First-principles data

W$_{2}$MoS$_{3}$Se$_{3}$, atomically thin sheet, +1% biaxial strain in its plane
functional: DFT (PBE)
remark: doubtful
hole mass (harmonic mean over directions): 0.479 m_e

AlB$_{2}$N$_{3}$ in Cmc2$_{1}$, +0.8% biaxial strain in the (010) plane
functional: DFT (r2SCAN)
hole mass (harmonic mean over directions): 1.012 m_e
energy relative to the unstrained cell: 1.505 meV/atom
mean in-plane stress, positive in tension: 4.516 GPa

BaK$_{2}$S$_{2}$ in P-3m1, +1% uniaxial strain along [11-20], other dimensions held
functional: r2SCAN+rVV10
remark: doubtful
hole mass (harmonic mean over directions): 2.567 m_e

ScGe$_{2}$SbTe$_{5}$ in P3m1
functional: SCAN
hole mass (harmonic mean over directions): 0.104 m_e

ordered Ge$_{0.25}$Si$_{0.75}$O$_{2}$ in Cmmm
functional: rev-vdW-DF2
hole mass (harmonic mean over directions): 1.340 m_e

Mg$_{4}$SnGeSi$_{2}$N$_{8}$ in P1, +1% uniaxial strain along [001]
functional: DFT (PBEsol)
hole mass (harmonic mean over directions): 1.706 m_e
energy relative to the unstrained cell: 0.666 meV/atom
uniaxial stress, positive in tension: 1.801 GPa

carbon dioxide in Ima2
functional: GLLB-SC
hole mass (harmonic mean over directions): 3.788 m_e

tetragonal chalcocite (dicopper sulfide), -1% uniaxial strain along [110]
functional: DFT-LDA
remark: doubtful
hole mass (harmonic mean over directions): 1.062 m_e
expt.: unstrained Cu2S (phase not stated): hole mass = 0.7 m_e (300 K)

Pb2SnTiO6 in Pmm2
functional: DFT (PBE)
remark: doubtful
hole mass (harmonic mean over directions): 0.693 m_e

SrTi$_{2}$GeO$_{6}$ in P4/mmm
functional: mBJ
remark: doubtful
hole mass (harmonic mean over directions): 1.367 m_e

AlN in P63/mmc
functional: rev-vdW-DF2
hole mass (harmonic mean over directions): 1.963 m_e

TiSn2S4Se2, sheet
functional: DFT (PBE)
remark: doubtful: the gap is so narrow that the bands may be inverted
hole mass (harmonic mean over directions): 0.306 m_e